Calculated properties

Task: estimate the rev-vdW-DF2 result for CO adsorbed on Si-terminated MnP-type RhSi(011) (axes b < a < c) precovered with 6.3 Cl per nm² (1.58 nm² surface supercell).
Answer: shortest bond from adsorbate C to surface Rh 1.95 Å and C-O bond length within the adsorbate 1.16 Å